Calculated properties

## wurtzite ZnSe (P63mc)
Boltzmann equation in r²SCAN results
r2SCAN BTE coherent share of κ_lat at 300 K: 0.31 %
ratio of maximum to minimum directional lattice thermal conductivity at 300 K from the Boltzmann transport equation with the r2SCAN functional: 1.06
smallest principal value of the lattice thermal conductivity tensor at 300 K from the Boltzmann transport equation with r²SCAN: 16.56 W m⁻¹ K⁻¹
mean relative phonon linewidth at 300 K (BTE, r2SCAN): 0.92 %
Tr(κL)/3 at 300 K from DFT (r2SCAN) and the Boltzmann transport equation: 16.89 W m⁻¹ K⁻¹
mean phonon thermal conductivity κph at 300 K and 20 nm grain size calculated with the r2SCAN functional: 3.85 W m⁻¹ K⁻¹
measured: ZnSe (F-43m): thermal conductivity 0.19 W/(cm K) (298 K)

## α-strontium metatantalate
Boltzmann equation in r²SCAN results
r2SCAN BTE coherent share of κ_lat at 300 K: 10.83 %
mean relative phonon linewidth at 300 K (BTE, r2SCAN): 2.01 %

## LiNbO3-type MgTiO3 (R3c)
Boltzmann equation in r²SCAN results
r2SCAN BTE coherent share of κ_lat at 300 K: 4.00 %
ratio of maximum to minimum directional lattice thermal conductivity at 300 K from the Boltzmann transport equation with the r2SCAN functional: 1.05
smallest principal value of the lattice thermal conductivity tensor at 300 K calculated with the r²SCAN functional: 12.17 W m⁻¹ K⁻¹
mean relative phonon linewidth at 300 K (BTE, r2SCAN): 1.30 %
Tr(κL)/3 at 300 K from DFT (r2SCAN) and the Boltzmann transport equation: 12.54 W m⁻¹ K⁻¹
measured: MgTiO3 (R-3): thermal conductivity 6.7 W/(m K) (ceramic, 298 K, 1.7% porosity)

## LiAgCl4 (C2/c, #15)
Boltzmann equation in r²SCAN+rVV10 results
r2SCAN BTE coherent share of κ_lat at 300 K: 14.40 %
r2SCAN+rVV10 anisotropy ratio (max/min) of the lattice thermal conductivity at 300 K: 2.61
smallest principal value of the lattice thermal conductivity tensor at 300 K from the Boltzmann transport equation with r²SCAN: 0.58 W m⁻¹ K⁻¹
mean relative phonon linewidth at 300 K (dispersion-corrected r2SCAN): 7.9 %
Tr(κL)/3 at 300 K from DFT (r2SCAN) and the Boltzmann transport equation: 1.14 W m⁻¹ K⁻¹

## Be2SnSiP4 (I-4)
Boltzmann equation in r²SCAN results
r2SCAN BTE coherent share of κ_lat at 300 K: 0.19 %
κL,max/κL,min (r2SCAN, 300 K): 1.25
smallest principal value of the lattice thermal conductivity tensor at 300 K calculated with the r²SCAN functional: 36.89 W m⁻¹ K⁻¹
mode-averaged phonon linewidth normalized by frequency at 300 K with the r2SCAN meta-GGA: 0.3 %
Tr(κL)/3 at 300 K from DFT (r2SCAN) and the Boltzmann transport equation: 43.14 W m⁻¹ K⁻¹

## MgIn2O4 (Imma)
Boltzmann equation in r²SCAN results
r2SCAN BTE coherent share of κ_lat at 300 K: 1.48 %
ratio of maximum to minimum directional lattice thermal conductivity at 300 K from the Boltzmann transport equation with the r2SCAN functional: 1.19
smallest principal value of the lattice thermal conductivity tensor at 300 K calculated with the r²SCAN functional: 18.1 W m⁻¹ K⁻¹
mean relative phonon linewidth at 300 K (BTE, r2SCAN): 1.26 %
Tr(κL)/3 at 300 K from DFT (r2SCAN) and the Boltzmann transport equation: 19.65 W m⁻¹ K⁻¹

## SrSc2O4 (Cmcm)
Boltzmann equation in r²SCAN results
r2SCAN BTE coherent share of κ_lat at 300 K: 4.93 %
ratio of maximum to minimum directional lattice thermal conductivity at 300 K from the Boltzmann transport equation with the r2SCAN functional: 1.63
smallest principal value of the lattice thermal conductivity tensor at 300 K from the Boltzmann transport equation with r²SCAN: 6.90 W m⁻¹ K⁻¹
mean relative phonon linewidth at 300 K (BTE, r2SCAN): 1.94 %
lattice thermal conductivity (κxx + κyy + κzz)/3 at 300 K in r2SCAN: 8.69 W m⁻¹ K⁻¹

## Zn4Se3S (R3m, #160)
Boltzmann equation in r²SCAN results
r2SCAN BTE coherent share of κ_lat at 300 K: 2.00 %
ratio of maximum to minimum directional lattice thermal conductivity at 300 K from the Boltzmann transport equation with the r2SCAN functional: 1.12
smallest principal value of the lattice thermal conductivity tensor at 300 K from the Boltzmann transport equation with r²SCAN: 14.35 W m⁻¹ K⁻¹
mode-averaged phonon linewidth normalized by frequency at 300 K with the r2SCAN meta-GGA: 1.4 %
Tr(κL)/3 at 300 K from DFT (r2SCAN) and the Boltzmann transport equation: 15.46 W m⁻¹ K⁻¹

## Y5CuTe4 (I4/m, #87)
Boltzmann equation in r²SCAN results
r2SCAN BTE coherent share of κ_lat at 300 K: 3.51 %
mode-averaged phonon linewidth normalized by frequency at 300 K with the r2SCAN meta-GGA: 1.4 %

## HgBeS2 (I-42d, #122)
Boltzmann equation in r²SCAN results
r2SCAN BTE coherent share of κ_lat at 300 K: 9.57 %
ratio of maximum to minimum directional lattice thermal conductivity at 300 K from the Boltzmann transport equation with the r2SCAN functional: 1.19
smallest principal value of the lattice thermal conductivity tensor at 300 K from the Boltzmann transport equation with r²SCAN: 1.80 W m⁻¹ K⁻¹
mean relative phonon linewidth at 300 K (BTE, r2SCAN): 3.03 %
lattice thermal conductivity (κxx + κyy + κzz)/3 at 300 K in r2SCAN: 2 W m⁻¹ K⁻¹

## Sr6CdZr(BO3)6 (R-3)
Boltzmann equation in r²SCAN results
r2SCAN BTE coherent share of κ_lat at 300 K: 31.90 %
ratio of maximum to minimum directional lattice thermal conductivity at 300 K from the Boltzmann transport equation with the r2SCAN functional: 1.17
smallest principal value of the lattice thermal conductivity tensor at 300 K calculated with the r²SCAN functional: 1.38 W m⁻¹ K⁻¹
mean relative phonon linewidth at 300 K (BTE, r2SCAN): 4.11 %
Tr(κL)/3 at 300 K from DFT (r2SCAN) and the Boltzmann transport equation: 1.46 W m⁻¹ K⁻¹

## thortveitite-type cadmium pyrovanadate
Boltzmann equation in r²SCAN results
r2SCAN BTE coherent share of κ_lat at 300 K: 16.91 %
ratio of maximum to minimum directional lattice thermal conductivity at 300 K from the Boltzmann transport equation with the r2SCAN functional: 1.33
smallest principal value of the lattice thermal conductivity tensor at 300 K from the Boltzmann transport equation with r²SCAN: 2.16 W m⁻¹ K⁻¹
mean relative phonon linewidth at 300 K (BTE, r2SCAN): 5.13 %
lattice thermal conductivity (κxx + κyy + κzz)/3 at 300 K in r2SCAN: 2.53 W m⁻¹ K⁻¹

## CaZn2F6 (P-31m, #162)
Boltzmann equation in r²SCAN results
r2SCAN BTE coherent share of κ_lat at 300 K: 9.61 %
ratio of maximum to minimum directional lattice thermal conductivity at 300 K from the Boltzmann transport equation with the r2SCAN functional: 1.36
smallest principal value of the lattice thermal conductivity tensor at 300 K from the Boltzmann transport equation with r²SCAN: 4.16 W m⁻¹ K⁻¹
mean relative phonon linewidth at 300 K (BTE, r2SCAN): 3.11 %
lattice thermal conductivity (κxx + κyy + κzz)/3 at 300 K in r2SCAN: 5.16 W m⁻¹ K⁻¹

## HgZn4S5 (R3m)
Boltzmann equation in r²SCAN+rVV10 results
r2SCAN BTE coherent share of κ_lat at 300 K: 4.75 %
ratio of maximum to minimum directional lattice thermal conductivity at 300 K from the Boltzmann transport equation with the r2SCAN functional: 4.60
smallest principal value of the lattice thermal conductivity tensor at 300 K from the Boltzmann transport equation with r²SCAN: 0.86 W m⁻¹ K⁻¹
mean relative phonon linewidth at 300 K (BTE, r2SCAN): 4.12 %
Tr(κL)/3 at 300 K from DFT (r2SCAN) and the Boltzmann transport equation: 2.93 W m⁻¹ K⁻¹

## Na2Zn2Si2O7 (Ama2)
Boltzmann equation in r²SCAN results
r2SCAN BTE coherent share of κ_lat at 300 K: 13.97 %
κL,max/κL,min (r2SCAN, 300 K): 1.37
smallest principal value of the lattice thermal conductivity tensor at 300 K calculated with the r²SCAN functional: 2.17 W m⁻¹ K⁻¹
mode-averaged phonon linewidth normalized by frequency at 300 K with the r2SCAN meta-GGA: 2.9 %
Tr(κL)/3 at 300 K from DFT (r2SCAN) and the Boltzmann transport equation: 2.59 W m⁻¹ K⁻¹

## double perovskite Ba2CaTeO6
Boltzmann equation in r²SCAN results
r2SCAN BTE coherent share of κ_lat at 300 K: 6.41 %
ratio of maximum to minimum directional lattice thermal conductivity at 300 K from the Boltzmann transport equation with the r2SCAN functional: 1.00
smallest principal value of the lattice thermal conductivity tensor at 300 K from the Boltzmann transport equation with r²SCAN: 3.29 W m⁻¹ K⁻¹
mean relative phonon linewidth at 300 K (BTE, r2SCAN): 2.68 %
lattice thermal conductivity (κxx + κyy + κzz)/3 at 300 K in r2SCAN: 3.3 W m⁻¹ K⁻¹

## FeSi-type ruthenium monosilicide (P2_13, #198)
Boltzmann equation in r²SCAN results
r2SCAN BTE coherent share of κ_lat at 300 K: 1.05 %
ratio of maximum to minimum directional lattice thermal conductivity at 300 K from the Boltzmann transport equation with the r2SCAN functional: 1.00
smallest principal value of the lattice thermal conductivity tensor at 300 K from the Boltzmann transport equation with r²SCAN: 16.02 W m⁻¹ K⁻¹
mean relative phonon linewidth at 300 K (BTE, r2SCAN): 0.65 %
lattice thermal conductivity (κxx + κyy + κzz)/3 at 300 K in r2SCAN: 16.02 W m⁻¹ K⁻¹

## Cu2ZnSiTe2S2 (C2, #5)
Boltzmann equation in r²SCAN+rVV10 results
r2SCAN BTE coherent share of κ_lat at 300 K: 1.21 %
ratio of maximum to minimum directional lattice thermal conductivity at 300 K from the Boltzmann transport equation with the r2SCAN functional: 1.08
smallest principal value of the lattice thermal conductivity tensor at 300 K from the Boltzmann transport equation with r²SCAN: 5.88 W m⁻¹ K⁻¹
mean relative phonon linewidth at 300 K (BTE, r2SCAN): 2.10 %
isotropically averaged lattice contribution to the thermal conductivity at 300 K (vdW-corrected r2SCAN): 6.1 W m⁻¹ K⁻¹

## Gd2HfO5 (Cmcm, #63)
Boltzmann equation in r²SCAN results
r2SCAN BTE coherent share of κ_lat at 300 K: 3.75 %
mean relative phonon linewidth at 300 K (BTE, r2SCAN): 1.86 %

## Ag2GaAlSe2S2 (C2, #5)
Boltzmann equation in r²SCAN results
r2SCAN BTE coherent share of κ_lat at 300 K: 20.78 %
ratio of maximum to minimum directional lattice thermal conductivity at 300 K from the Boltzmann transport equation with the r2SCAN functional: 1.43
smallest principal value of the lattice thermal conductivity tensor at 300 K from the Boltzmann transport equation with r²SCAN: 0.52 W m⁻¹ K⁻¹
mean relative phonon linewidth at 300 K (BTE, r2SCAN): 5.19 %
Tr(κL)/3 at 300 K from DFT (r2SCAN) and the Boltzmann transport equation: 0.61 W m⁻¹ K⁻¹

## magnesium hydroxyfluoride (Mg(OH)F) (Pnma, #62)
Boltzmann equation in r²SCAN results
r2SCAN BTE coherent share of κ_lat at 300 K: 6.43 %
ratio of maximum to minimum directional lattice thermal conductivity at 300 K from the Boltzmann transport equation with the r2SCAN functional: 2.20
smallest principal value of the lattice thermal conductivity tensor at 300 K from the Boltzmann transport equation with r²SCAN: 6.75 W m⁻¹ K⁻¹
mean relative phonon linewidth at 300 K (BTE, r2SCAN): 5.37 %
Tr(κL)/3 at 300 K from DFT (r2SCAN) and the Boltzmann transport equation: 10.05 W m⁻¹ K⁻¹

## NbI2Br2 (Immm, #71)
Boltzmann equation in r²SCAN+rVV10 results
r2SCAN BTE coherent share of κ_lat at 300 K: 4.95 %
ratio of maximum to minimum directional lattice thermal conductivity at 300 K from the Boltzmann transport equation with the r2SCAN functional: 5.60
smallest principal value of the lattice thermal conductivity tensor at 300 K from the Boltzmann transport equation with r²SCAN: 0.49 W m⁻¹ K⁻¹
mean relative phonon linewidth at 300 K (BTE, r2SCAN): 2.02 %
isotropically averaged lattice contribution to the thermal conductivity at 300 K (vdW-corrected r2SCAN): 1.29 W m⁻¹ K⁻¹

## perovskite LaZrO2N
Boltzmann equation in r²SCAN results
r2SCAN BTE coherent share of κ_lat at 300 K: 16.77 %
ratio of maximum to minimum directional lattice thermal conductivity at 300 K from the Boltzmann transport equation with the r2SCAN functional: 1.36
smallest principal value of the lattice thermal conductivity tensor at 300 K from the Boltzmann transport equation with r²SCAN: 3.08 W m⁻¹ K⁻¹
mean relative phonon linewidth at 300 K (BTE, r2SCAN): 3.58 %
Tr(κL)/3 at 300 K from DFT (r2SCAN) and the Boltzmann transport equation: 3.58 W m⁻¹ K⁻¹

## Ac2GeO5 (Pnma, #62)
Boltzmann equation in r²SCAN results
r2SCAN BTE coherent share of κ_lat at 300 K: 42.25 %
κL,max/κL,min (r2SCAN, 300 K): 1.58
smallest principal value of the lattice thermal conductivity tensor at 300 K calculated with the r²SCAN functional: 1.10 W m⁻¹ K⁻¹
mode-averaged phonon linewidth normalized by frequency at 300 K with the r2SCAN meta-GGA: 6.3 %
Tr(κL)/3 at 300 K from DFT (r2SCAN) and the Boltzmann transport equation: 1.34 W m⁻¹ K⁻¹

## spinel cobalt ferrite
Boltzmann equation in r²SCAN results
r2SCAN BTE coherent share of κ_lat at 300 K: 4.00 %
mode-averaged phonon linewidth normalized by frequency at 300 K with the r2SCAN meta-GGA: 2.4 %

## Mg2Al2Te5 (P-3m1, #164)
Boltzmann equation in r²SCAN+rVV10 results
r2SCAN BTE coherent share of κ_lat at 300 K: 3.10 %
r2SCAN+rVV10 anisotropy ratio (max/min) of the lattice thermal conductivity at 300 K: 5.81
smallest principal value of the lattice thermal conductivity tensor at 300 K from the Boltzmann transport equation with r²SCAN: 0.79 W m⁻¹ K⁻¹
mean relative phonon linewidth at 300 K (dispersion-corrected r2SCAN): 2.7 %
Tr(κL)/3 at 300 K from DFT (r2SCAN) and the Boltzmann transport equation: 3.34 W m⁻¹ K⁻¹

## LaGaOSe2 (Pca2_1, #29)
Boltzmann equation in r²SCAN results
r2SCAN BTE coherent share of κ_lat at 300 K: 4.23 %
ratio of maximum to minimum directional lattice thermal conductivity at 300 K from the Boltzmann transport equation with the r2SCAN functional: 2.54
smallest principal value of the lattice thermal conductivity tensor at 300 K calculated with the r²SCAN functional: 2.06 W m⁻¹ K⁻¹
mean relative phonon linewidth at 300 K (BTE, r2SCAN): 1.58 %
Tr(κL)/3 at 300 K from DFT (r2SCAN) and the Boltzmann transport equation: 3.93 W m⁻¹ K⁻¹

## SrAl(BO3)F2 (P-62c, #190)
Boltzmann equation in r²SCAN results
r2SCAN BTE coherent share of κ_lat at 300 K: 18.61 %
ratio of maximum to minimum directional lattice thermal conductivity at 300 K from the Boltzmann transport equation with the r2SCAN functional: 1.15
smallest principal value of the lattice thermal conductivity tensor at 300 K from the Boltzmann transport equation with r²SCAN: 1.70 W m⁻¹ K⁻¹
mean relative phonon linewidth at 300 K (BTE, r2SCAN): 4.66 %
lattice thermal conductivity (κxx + κyy + κzz)/3 at 300 K in r2SCAN: 1.87 W m⁻¹ K⁻¹

## Ga2SbP (I-42d, #122)
Boltzmann equation in r²SCAN+rVV10 results
r2SCAN BTE coherent share of κ_lat at 300 K: 1.00 %
ratio of maximum to minimum directional lattice thermal conductivity at 300 K from the Boltzmann transport equation with the r2SCAN functional: 1.13
smallest principal value of the lattice thermal conductivity tensor at 300 K from the Boltzmann transport equation with r²SCAN: 25.09 W m⁻¹ K⁻¹
mean relative phonon linewidth at 300 K (BTE, r2SCAN): 0.50 %
isotropically averaged lattice contribution to the thermal conductivity at 300 K (vdW-corrected r2SCAN): 27.2 W m⁻¹ K⁻¹

## lead(IV) sulfide (PbS2) (Fd-3m, #227)
Boltzmann equation in r²SCAN results
r2SCAN BTE coherent share of κ_lat at 300 K: 10.48 %
ratio of maximum to minimum directional lattice thermal conductivity at 300 K from the Boltzmann transport equation with the r2SCAN functional: 1.00
smallest principal value of the lattice thermal conductivity tensor at 300 K from the Boltzmann transport equation with r²SCAN: 2.93 W m⁻¹ K⁻¹
mean relative phonon linewidth at 300 K (BTE, r2SCAN): 4.02 %
lattice thermal conductivity (κxx + κyy + κzz)/3 at 300 K in r2SCAN: 2.93 W m⁻¹ K⁻¹

## Cu2GaAlSe4 (I-4, #82)
Boltzmann equation in r²SCAN results
r2SCAN BTE coherent share of κ_lat at 300 K: 1.46 %
ratio of maximum to minimum directional lattice thermal conductivity at 300 K from the Boltzmann transport equation with the r2SCAN functional: 1.00
smallest principal value of the lattice thermal conductivity tensor at 300 K from the Boltzmann transport equation with r²SCAN: 6.78 W m⁻¹ K⁻¹
mean relative phonon linewidth at 300 K (BTE, r2SCAN): 1.74 %
Tr(κL)/3 at 300 K from DFT (r2SCAN) and the Boltzmann transport equation: 6.79 W m⁻¹ K⁻¹

## orthorhombic Ca3AsN
Boltzmann equation in r²SCAN+rVV10 results
r2SCAN BTE coherent share of κ_lat at 300 K: 16.71 %
ratio of maximum to minimum directional lattice thermal conductivity at 300 K from the Boltzmann transport equation with the r2SCAN functional: 1.09
smallest principal value of the lattice thermal conductivity tensor at 300 K from the Boltzmann transport equation with r²SCAN: 2.23 W m⁻¹ K⁻¹
mean relative phonon linewidth at 300 K (BTE, r2SCAN): 2.77 %
Tr(κL)/3 at 300 K from DFT (r2SCAN) and the Boltzmann transport equation: 2.34 W m⁻¹ K⁻¹